Q: What does rSCAN give for AgCaGaLa (F-43m, cubic)?
A: The theoretical band gap is 0.00 eV.

Task: estimate the PBEsol result for Ni2SnTa2 (Cmmm, orthorhombic).
Answer: theoretical band gap 0.00 eV

Task: estimate the r2SCANh result for MgSe7Zn6 (R3m, rhombohedral).
Answer: theoretical band gap 2.55 eV

Task: estimate the GAM result for Sb3Se2 (R-3m, rhombohedral) (biaxial ε∥ = -1.2%, (0001) plane).
Answer: theoretical band gap 0.00 eV

Q: What does HSE03 give for TiIr5 (Cmmm)?
A: The theoretical band gap is 0.00 eV.

Q: What does HSE06 give for CaGe2O7Zr (C2, monoclinic)?
A: The theoretical band gap is 6.00 eV.

Q: What does AM05 give for BiCdLi2MgSb (Pmm2, orthorhombic)?
A: The theoretical band gap is 0.26 eV.

Q: What does r2SCAN give for OsSi4P4 (P1) (-1.5% uniaxial strain along [010])?
A: The theoretical band gap is 1.55 eV.

Q: What does HSE03 give for NbNi2V (Imma, orthorhombic)?
A: The theoretical band gap is 0.00 eV.

Q: What does HSE06 give for LiMgGaO3 (Imm2) (on the lattice of LiMgInO3)?
A: The theoretical band gap is 4.08 eV.

Task: estimate the r2SCAN result for AsCa4ClSe2 (I4/mmm, tetragonal).
Answer: theoretical band gap 1.81 eV

Task: estimate the PBEsol result for CaPbWO6 (P312).
Answer: theoretical band gap 1.59 eV